Calculations on a (110) slab of NiSeS (Imma, no. 74) (nonmagnetic calculation) with r2SCAN meta-GGA yield a surface energy of 0.44 J/m².
Calculations on a (0001) slab of BiAuTe (P3m1, no. 156) with r²SCAN+D4 yield a surface energy of 0.54 J/m².
With r2SCAN meta-GGA, we obtain for a (611) slab of Na3SrNb4O12 (Im-3, no. 204) a surface energy of 1.27 J/m².
With r2SCAN meta-GGA, we obtain for the (210) surface of Mg4Ni4RuRh3In4 (P-43m) (no spin) a surface energy of 1.72 J/m².
Calculations on a (210) slab of sodium nitrate (P4332, no. 212) with r²SCAN+rVV10 yield a surface energy of 0.19 J/m².
With r2SCAN meta-GGA, we obtain for a (010) slab of Hf3GaSi2 (Cmcm, no. 63) a surface energy of 1.77 J/m².
Calculations on a (010) slab of LiBiS2 (Fdd2, no. 43) with r2SCAN meta-GGA yield a surface energy of 0.30 J/m².
With DFT-LDA, we obtain for a (100) slab of PtSbAs (Pnma, no. 62) (remark: perhaps lowered by a distortion) a surface energy of 0.95 J/m².
Calculations on a (10-11) slab of thallium metaborate (R-3c, no. 167) with r²SCAN+rVV10 yield a surface energy of 0.22 J/m².
Calculations on a (021) slab of Rb2HgH4 (Cmcm, no. 63) with r2SCAN meta-GGA (remark: perhaps lowered by a distortion) yield a surface energy of 0.22 J/m².
Calculations on a (001) slab of AgCu2NbTe4 (P-42m, no. 111) with r²SCAN+rVV10 yield a surface energy of 0.49 J/m².
Calculations on a (10-11) slab of Rh2PtSn (R-3m, no. 166) with r2SCAN meta-GGA yield a surface energy of 1.40 J/m².
Calculations on the (112) surface of HfCoAs (Pnma) (no spin) with r2SCAN meta-GGA yield a surface energy of 1.82 J/m².
With r²SCAN+rVV10, we obtain for a (001) slab of Ta24InSe7 (P4mm, no. 99) a surface energy of 0.35 J/m².
Calculations on a (010) slab of Li2ZnSe2 (Pmm2, no. 25) with r²SCAN+rVV10 (remark: may be polar) yield a surface energy of 0.53 J/m².
With r2SCAN meta-GGA, we obtain for the (21-30) surface of ScRhTe (P63mc) a surface energy of 0.77 J/m².